First-principles data

With HISS, we obtain for a Si vacancy near the interface of SiO2 on 4H-SiC(1-100) (1.0 Å into the 4H-SiC from interface 1, at a site bonded to 3 C + 1 O) (remark: one site in one model; the defect moves or rebonds away from this site; includes a wider rearrangement of the stack; the same calculation in HSE06 missed its lab check) an E(+2/+1) − E_V in terms of the 4H-SiC valence band edge of 1.06 eV, an E(+1/0) − E_V in terms of the 4H-SiC valence band edge of 2.03 eV and an E(0/-1) − E_V in terms of the 4H-SiC valence band edge of 2.53 eV.
With r²SCAN, we obtain for a substitutional Ni impurity at the Zr site (Ni_Zr) in monoclinic ZrO2 (total spin moment of 2 μB in the -2 charge state and 1 μB in the -3 charge state) (remark: one charge would lose its carrier to a band; such energies were too low in their lab check) a vertical defect-to-conduction-band transition energy, initial charge -3 of 1.41 eV.